Simulation summary

Calculations on Fm-3m CaF2(110) on Pnma Sb2S3(100) with r2SCAN+rVV10 with HSE06 band edges yield a valence band step from Sb2S3 to CaF2 of -3.60 eV and a conduction band step from Sb2S3 to CaF2 of 4.11 eV.
Calculations on the CsAuCl3 (001)/Cu3VS4 (100) heterojunction with r2SCAN+rVV10 with HSE06 band edges yield a valence band step from Cu3VS4 to CsAuCl3 of -0.149 eV and a conduction band step from Cu3VS4 to CsAuCl3 of -1.31 eV.
Calculations on Fddd Ag2SO4(011) on P-43n Ag3PO4(110) with r2SCAN+rVV10 with HSE06 band edges yield a valence band step from Ag3PO4 to Ag2SO4 of -1.11 eV and a conduction band step from Ag3PO4 to Ag2SO4 of 0.283 eV.
Calculations on the Na2HgO2 (110)/SnO2 (100) heterojunction, lattice match 3 with r2SCAN+rVV10 with HSE06 band edges yield a valence band step from SnO2 to Na2HgO2 of 1.93 eV and a conduction band step from SnO2 to Na2HgO2 of 1.87 eV.
With r2SCAN+rVV10 with HSE06 band edges, we obtain for P63/mmc CuScO2(10-10) on P63/mmc MoSe2(0001) a valence band step from MoSe2 to CuScO2 of -0.276 eV and a conduction band step from MoSe2 to CuScO2 of 1.98 eV.
Calculations on the ZnWO4 (110)/SrO2 (001) heterojunction with r2SCAN+rVV10 with HSE06 band edges yield a valence band step from SrO2 to ZnWO4 of -1.73 eV and a conduction band step from SrO2 to ZnWO4 of -2.09 eV.
Calculations on the CuGaTe2 (110)/CaMg2Sb2 (10-11) heterojunction with r2SCAN+rVV10 with HSE06 band edges yield a valence band step from CaMg2Sb2 to CuGaTe2 of -0.124 eV and a conduction band step from CaMg2Sb2 to CuGaTe2 of -0.0989 eV.
Calculations on Fm-3m K2Te(111) on R-3m Bi2Te3(0001) with r2SCAN+rVV10 with HSE06 band edges yield a valence band step from Bi2Te3 to K2Te of 0.552 eV and a conduction band step from Bi2Te3 to K2Te of 3.07 eV.
With r2SCAN+rVV10 with HSE06 band edges, we obtain for the perovskite CaSnO3 (001)/AlGaAs2 (100) [zincblende (110)] heterojunction a valence band step from AlGaAs2 to CaSnO3 of -3.17 eV and a conduction band step from AlGaAs2 to CaSnO3 of -0.708 eV.
With r2SCAN+rVV10 with HSE06 band edges, we obtain for the ZnO (11-20)/ZnSnF6 (01-12) heterojunction a valence band step from ZnSnF6 to ZnO of 2.21 eV and a conduction band step from ZnSnF6 to ZnO of -1.59 eV.
Calculations on P3221 SiO2(10-10) on R-3 MgPdF6(01-12) with r2SCAN+rVV10 with HSE06 band edges yield a valence band step from MgPdF6 to SiO2 of 1.02 eV and a conduction band step from MgPdF6 to SiO2 of 4.65 eV.
Calculations on the hexagonal ZnS (10-10) [4H polytype]/ZrS2 (0001) heterojunction with r2SCAN+rVV10 with HSE06 band edges yield a valence band step from ZrS2 to ZnS of 0.489 eV and a conduction band step from ZrS2 to ZnS of 2.26 eV.
With r2SCAN+rVV10 with HSE06 band edges, we obtain for P-3m1 Cs2PtC2(10-10) on I-42d CuGaS2(110), fit 2 a valence band step from CuGaS2 to Cs2PtC2 of 2.27 eV and a conduction band step from CuGaS2 to Cs2PtC2 of 1.60 eV.
Calculations on the Lu2O3 (100)/CaMoO4 (001) heterojunction with r2SCAN+rVV10 with HSE06 band edges yield a valence band step from CaMoO4 to Lu2O3 of 0.823 eV and a conduction band step from CaMoO4 to Lu2O3 of 1.72 eV.
With r2SCAN+rVV10 with HSE06 band edges, we obtain for the AlInN2 (100) [wurtzite (11-20)]/GaAs (110) heterojunction a valence band step from GaAs to AlInN2 of -1.17 eV and a conduction band step from GaAs to AlInN2 of 0.0359 eV.
Calculations on Imma SiB3(100) on Fm-3m KCl(100) with r2SCAN+rVV10 with HSE06 band edges yield a valence band step from KCl to SiB3 of 3.32 eV and a conduction band step from KCl to SiB3 of -1.08 eV.
Calculations on the tetragonal PbTiO3 (210)/Ba2PbO4 (001) heterojunction with r2SCAN+rVV10 with HSE06 band edges yield a valence band step from Ba2PbO4 to PbTiO3 of 1.50 eV and a conduction band step from Ba2PbO4 to PbTiO3 of 1.95 eV.
With r2SCAN+rVV10 with HSE06 band edges, we obtain for the AlP (110)/Ba3Nb2O8 (0001) heterojunction a valence band step from Ba3Nb2O8 to AlP of -0.0672 eV and a conduction band step from Ba3Nb2O8 to AlP of -3.99 eV.
Calculations on the MgI2 (0001)/CuSbS2 (001) heterojunction with r2SCAN+rVV10 with HSE06 band edges yield a valence band step from CuSbS2 to MgI2 of -1.77 eV and a conduction band step from CuSbS2 to MgI2 of 0.728 eV.
With r2SCAN+rVV10 with HSE06 band edges, we obtain for the NaCl (110)/Bi2O2Se (103) heterojunction a valence band step from Bi2O2Se to NaCl of -2.82 eV and a conduction band step from Bi2O2Se to NaCl of 2.92 eV.
Calculations on the Al5C3N (0001)/InP (110) heterojunction with r2SCAN+rVV10 with HSE06 band edges yield a valence band step from InP to Al5C3N of 0.0139 eV and a conduction band step from InP to Al5C3N of 0.933 eV.
With r2SCAN+rVV10 with HSE06 band edges, we obtain for the Cu3TaS4 (110)/CuGaSe2 (110) heterojunction a valence band step from CuGaSe2 to Cu3TaS4 of -0.275 eV and a conduction band step from CuGaSe2 to Cu3TaS4 of 1.21 eV.
Calculations on Fm-3m NaI(110) on Cmcm TlI(001) with r2SCAN+rVV10 with HSE06 band edges yield a valence band step from TlI to NaI of -0.561 eV and a conduction band step from TlI to NaI of 1.66 eV.
Calculations on the tetragonal GeO2 (110)/BaPbO3 (100) heterojunction with r2SCAN+rVV10 with HSE06 band edges yield a valence band step from BaPbO3 to GeO2 of -0.627 eV and a conduction band step from BaPbO3 to GeO2 of 2.60 eV.